Simulation summary

(010)-oriented orthorhombic VWCo2Si2 surface (space group Pmc2_1, orthorhombic), 6.8 Å slab by r²SCAN (remark: doubtful: it includes the strain energy of another functional's geometry) => surface energy 3.10 J m-2
Cd2Sn3O8 (space group C2/m), (110) surface, 10.9 Å film by GGA-PBEsol => electron affinity χ 5.68 eV